Calculated properties

SiC* → C* + Si* on Al/Sc-terminated Al3Sc(111) | harmonic transition-state theory on optB88-vdW//rev-vdW-DF2 (remark: the same calculation in rev-vdW-DF2 missed its lab check on barriers) | log10 k_f(200 °C) in s⁻¹ 6.7 | log10 k_f(300 °C) in s⁻¹ 7.7 | log10 k_f(400 °C) in s⁻¹ 8.4
gas-phase dissociative ionization e⁻ + BMe2Et → BMe2 + C2H5⁺ + 2 e⁻ | PBE0-D3(BJ)//ωB97X-D3(BJ) (remark: not checked against measurements) | thermochemical reaction threshold ΔE(0 K) 12.26 eV
AlN(0001), with NH2 on three in four of the top Al atoms and NH3 on the rest, bis(2,4-dimethylpentadienyl)ruthenium adsorbed, 1.00 nm² cell, gas at 10 Pa | transition-state theory on HSE06-D3(BJ)//r2SCAN+rVV10 (remark: not checked against measurements; the polar slab has an unscreened field) | log10 of the fractional coverage of physisorbed or chemisorbed intact molecules in equilibrium with the gas at 250 °C, not counting reactions -7.3
adsorbed Cr(CO)6 on the Si0.5Ge0.5(100)-2×1 surface with singly H-terminated dimers (one H per dimer atom), coverage 0.82 per nm², intact | rev-vdW-DF2//r2SCAN+rVV10 (remark: not checked against measurements; one random arrangement of the alloy) | ΔE_ads (negative means binding) -0.35 eV
the reaction Al(CH3CH(CH2)CH3)Br* → AlBr* + CH3CH(CH2)CH3* on Al-terminated Al3Ta(110) | harmonic transition-state theory on r2SCAN+rVV10//rev-vdW-DF2 (remark: the same calculation in rev-vdW-DF2 missed its lab check on barriers; the surface itself rearranges) | log10 of the reverse rate constant in s⁻¹ at 300 °C, per site at unit coverages 9.8
[Fe(C4H5NO2)(OH)(H2O)4]2+ cation in aqueous media, octahedral, sextet, ligand bound by 1 carbonyl O, protonated at amide N; ligand, in any protonation state: succinimidate | B3LYP-D4/C-PCM with no outer waters | max. harmonic vib. freq. 3816 1/cm
bare TiN(100), reaction [C4H9O3P]H* + MoOCl4 → [C4H9O3P]MoOCl3* + HCl at a full inhibitor layer of butylphosphonic acid (bound by BuPO3H2 → PC4H10O3* + ½ H2; 5.6 per nm²), less one molecule per cell,, 1.78 nm² cell, gas at 10 Pa | transition-state theory on r2SCAN+rVV10 (remark: not checked against measurements; each molecule is taken to wait as the bound ion; the adsorbed precursor is ionized, so this holds only at about one per cell; with estimated vibrations) | log10 of the site-normalised net rate (s⁻¹) at 250 °C, parallel reactions not considered 1.7 | log10 of the site-normalised net rate (s⁻¹) at 400 °C, parallel reactions not considered 3.6 | log10 of the site-normalised net rate (s⁻¹) at 550 °C, parallel reactions not considered 3.5
gaseous CHBr⁻, doublet, anion of: bromomethylene | ωB97X-D3(BJ) | R_C–H 1.119 angstrom | R_C–Br 2.064 angstrom | ∠Br–C–H 96 deg
wurtzite GaN with Gd on 16.7% of the cation sites, (0001) film at +1% biaxial strain, one quasi-random Ga40Gd8N48 cell, uniform polarization reversal through the layered hexagonal structure | PBEsol | ½ΔP on switching, c-axis component 116.2 μC/cm2
diamond cubic Si [Fd-3m], B on Si's site next to interstitial Si, charge 0, spin 1/2, about Cs symmetry, nucleus: Si with 4 Si at 2.32 to 2.38 Å, 4.58 Å from the atom with the most spin | PBEsol on HSE06 geometries (remark: this charge is never the stable one) | spin-up minus spin-down electron count in the atom's Voronoi cell 0.034 electrons
dissociative electron attachment to gas-phase CH3OO yielding O⁻ and OCH3, parent molecule: methylperoxyl radical | ωB97M-V//ωB97X-D3(BJ) (remark: not checked against measurements) | thermochemical reaction threshold ΔE(0 K) 1.16 eV
2D heterojunction of monolayer BN and polar α-In2Se3-structured monolayer In2Te3, √3×√3 on 1×1 cells, rotated by 30°, the polar layer strained to fit, as the polar layer's dipole switches from away from BN to toward it | rev-vdW-DF2 (remark: not checked against measurements) | area-normalized energy change 0.36 meV/Å² | shift of the electrostatic potential in the vacuum above relative to that in the vacuum below 1.641 V | change in valence band offset (BN VBM minus polar-layer VBM) -0.803 eV | CBO change (BN minus polar layer) -0.796 eV | change in the site-averaged electrostatic potential difference (BN minus polar layer) 0.797 V
(0001) face of beta-Si3N4 bearing 6.0 NH2 and 6.0 NH species per square nanometre, O atom (in O2; bonded to O, and to Si of the surface; accepting an H bond from N) of reacted O3 (split into O2 (on Si) and H2NO (with NH2 from the slab, with no bond to the surface)), coverage 0.67 per nm² | r2SCAN on r2SCAN+rVV10 geometries (remark: other products may be lower) | ground-state partial charge on O from Bader analysis -0.78 e
calcium- and silicon-codoped wurtzite AlN, with 4.17% and 4.17% of cation sites occupied, respectively, stress-free, one quasi-random Al44Ca2Si2N48 cell, single domain | HSE06 (remark: not checked against measurements) | C11 382 GPa | C12 138 GPa | C13 112 GPa | C33 360 GPa | C44 115 GPa
the gas-phase dissociative electron attachment e⁻ + Mn(OAc)2 → Mn(OAc) + OAc⁻ | r2SCAN-D4//ωB97X-D3(BJ) (remark: not checked against measurements) | thermochemical reaction threshold ΔE(0 K) 1.58 eV
amorphous Ga2O3, Ga atom (neighbours O at 1.87, 1.92, 1.92 and 1.92 Å; nearest metal Ga at 2.77 Å; 1.81 Å from the defect) at an O vacancy (charge +1; the missing O was bonded to 3 Ga; nearest metals Ga at 1.5 Å, Ga at 1.8 Å, Ga at 2.3 Å, Ga at 3.2 Å and Ga at 3.3 Å) | r2SCAN (remark: a learned potential made the glass; this form is never the stable one in HSE06) | s-orbital spin population in the atom's PAW sphere 0.040 electrons | α minus β p-electron population in the atom's PAW sphere 0.069 electrons | d-orbital spin population in the atom's PAW sphere 0.017 electrons
YPd [Cmcm, orthorhombic] | PBEsol + Boltzmann transport (remark: the same calculation in r2SCAN missed its lab check) | electron-phonon resistivity at 373 K along [100] 18.2 micro-ohm cm | electron-phonon resistivity at 373 K along [010] 31.1 micro-ohm cm | ρ_ph along the c axis at 373 K 13.0 micro-ohm cm | orientationally averaged phonon-limited resistivity at 373 K 18.3 micro-ohm cm
gaseous Cu(acac)(CO), name: (acetylacetonato)(carbonyl)copper | r2SCAN-D4//ωB97X-D3(BJ) (remark: not checked against measurements) | IE_ad 8.05 eV
AuAl [P21/m, monoclinic], point defect Au_Al, site of multiplicity 2 and symmetry m, lowest such form found, cell with β = 92° | r2SCAN + dilute-defect thermodynamics (remark: not checked against measurements) | effective formation energy at 300 °C in the stoichiometric crystal 1.09 eV | effective formation energy at 300 °C with 0.2 at.% excess Al 1.94 eV | effective formation energy at 300 °C with 0.2 at.% excess Au -0.03 eV
isolated slab with 8 metal-atom layers built from bulk P42/nmc HfO2 in the (112) orientation, indexed on a 3.6 × 3.6 × 5.2 Å cell, with 1 NH3 taken up on each face per 36 Å² cell | one-shot HSE06 on r2SCAN+rVV10 orbitals and geometries (remark: not checked against measurements; it may have no barrier to the lower form; sensitive to the arrangement of H; only metastable; the k-mesh can miss a band edge) | bulk-referenced electron affinity (average of the two surfaces) 1.79 eV
zinc blende boron monoarsenide, point defect Ga_B, neutral | PBEsol | Ga–As interatomic distance (4 closest As neighbours) 2.29 angstrom | radial force constant k_r between Ga and each of its 4 nearest As neighbours 11.7 eV/Å²
gas-phase silylation reaction PtCl2(CO)2 + SiH2Cl2 → Pt(SiHCl2)Cl(CO)2 + HCl | PW6B95-D3(BJ)//ωB97X-D3(BJ) (remark: not checked against measurements) | heat of reaction ΔH at 298 K -31.0 kJ/mol
C11b MoSi2(110) / one sheet of graphene / C11b MoSi2(110) junction, listed from the bottom up, matched at 4:13:4 surface cells, strained by up to 1.1%, each crystal's close-packed rows turned from the last one's by 16° then 16°, taking the sheet's zigzag rows | r2SCAN + Landauer transport (remark: this method missed its lab check on sharp joins of pure metals; an idealized interface; sensitive to the cell, as the crystal has few channels) | Sharvin-corrected specific resistance 14.7 fΩ m² | mean electron reflectivity 62.6 % | Landauer conductance per unit area 0.04263 ×10¹⁵ S/m²
P21/c monoclinic phase of ZrO2 with Ga dopants at 6.25% of cation sites and charge-neutralizing O vacancies at 1.56% of sites, clamped to the polar phase's (111) plane at +2% biaxial strain, in its own lowest orientation, one quasi-random Zr30Ga2O63 cell | PBEsol (remark: not checked against measurements) | smallest of the three pseudocubic lattice parameters 4.958 angstrom | intermediate pseudocubic lattice parameter 5.125 angstrom | pseudocubic long-axis length 5.301 angstrom
the gas-phase dissociation Rh(NO) → Rh + NO | r2SCAN-D4//ωB97X-D3(BJ) (remark: not checked against measurements; a ground state's spin is unsure; an atom's spin-orbit lowering may be too small) | bond strength (BDE, 0 K) 2.95 eV
zinc blende aluminum monophosphide [F-43m, cubic], point defect Cl_P, with the pure elements as reservoirs | rev-vdW-DF2 with HSE06 band edges (remark: not checked against measurements) | E_form (E_F at midgap) 0.52 eV | equilibrium charge state for a mid-gap Fermi level 2 e
amorphous In-Ga-O with In:Ga = 3:1, Ga atom (bonded to 5 O; to 4 O without the defect; 3.87 Å from the defect) at interstitial H (charge -1; as H on metal; nearest metals In at 1.8 Å, In at 1.9 Å, Ga at 2.8 Å, Ga at 3.0 Å and Ga at 3.7 Å) | HSE06 on r2SCAN geometries (remark: such values missed their lab check; a learned potential made the glass; usually not the lowest form at this charge) | ⁷¹Ga QCC (C_Q) -18.2 MHz
non-crystalline HfF4, reaction Hf* + 4 F* + HI(g) → Hf vacancy + HfF3I(g) + HF(g) at a top Hf atom (originally bonded to 6 F), 1.39 nm² cell | ωB97M-V//r2SCAN+rVV10 (remark: r2SCAN+rVV10 missed its lab check on which materials etch; one site of one small amorphous model) | overall reaction energy, normalized per atom removed 3.37 eV
gas-phase reaction PCl2(OMe) → PCl2 + OMe | ωB97M(2)//PBE0-D3(BJ) (remark: not checked against measurements) | ΔH_diss(298 K) of the bond 370.0 kJ/mol
bare C54-TiSi2(001), surface Ti atom (bonded to 8 Si, and to I of the adsorbate; level with the adsorbate-free surface's top heavy atom; one of 2 alike) beside intact adsorbed SiH2I2, coverage 0.64 per nm² | RPBE ΔSCF on r2SCAN+rVV10 geometries (remark: its lab check passed, but had no case like this; the thin slab distorts; the surface is metastable, as it has a lower form; at best metastable, as a reacted form is lower) | XPS chemical shift of Ti 2p3/2 from the substrate component 0.45 eV
Li2PdIn [F-43m, cubic] | r2SCAN+SOC (remark: not checked against measurements) | λ_e-ph 0.395 | λ_tr 0.404 | Allen-Dynes logarithmic average phonon frequency 11.7 meV
Ge-Ge bond cleavage by F⁻ in the germanium cluster model GeH2(GeH3)-GeH3 in water, 3 further explicit waters, etchant at 1 mol/L, direct path with no adduct | ωB97M-V/C-PCM//B3LYP-D4 (remark: this method missed its lab check; ωB97M-V's barriers for Ge and SiGe are far above those from measured etch rates) | activation free energy at 25 °C (largest rise from the reactants or any earlier minimum) 148.0 kJ/mol | common logarithm of the transition-state theory (TST) rate per bond per second in 1 molar etchant at 25 °C -13.1